First-principles data

When hexagonal Nb$_2$SnB (niobium tin boride) in P6$_3$/mmc, #194 is calculated with GGA-PBEsol, the ρ(300 K) for 8 nm × 8 nm wire is 29.1 μΩ cm.

When VMo2 in P-3m1 is calculated with GGA-PBEsol, the ρ(300 K) for 8 nm × 8 nm wire is 9.6 μΩ cm.

When orthorhombic NbGaSi (niobium gallium silicide) in Cmcm, #63 is calculated with GGA-PBEsol, the ρ(300 K) for 8 nm × 8 nm wire is 26.8 μΩ cm.

When V4C3 in R-3m is calculated with GGA-PBEsol, the ρ(300 K) for 8 nm × 8 nm wire is 37.3 μΩ cm.

When Sc3SiSe2 in Immm is calculated with GGA-PBEsol, the ρ(300 K) for 8 nm × 8 nm wire is 27.3 μΩ cm.

We ran GGA-PBEsol on hexagonal intermetallic Rh$_3$Sn$_2$Bi in P-62m, #189 and found that its ρ(300 K) for 8 nm × 8 nm wire is 11.4 μΩ cm.

When orthorhombic intermetallic Y$_2$GaAl$_5$ in Amm2, #38 is calculated with GGA-PBEsol, the ρ(300 K) for 8 nm × 8 nm wire is 18.9 μΩ cm.

We ran GGA-PBEsol on NaCaNi2H6 in Fm-3m and found that its ρ(300 K) for 8 nm × 8 nm wire is 4.8 μΩ cm.

We ran GGA-PBEsol on cubic intermetallic MgCuBe$_4$ in F-43m, #216 and found that its ρ(300 K) for 8 nm × 8 nm wire is 25.0 μΩ cm.

When orthorhombic Ti$_3$GeN in Cmcm, #63 is calculated with GGA-PBEsol, the ρ(300 K) for 8 nm × 8 nm wire is 20.0 μΩ cm.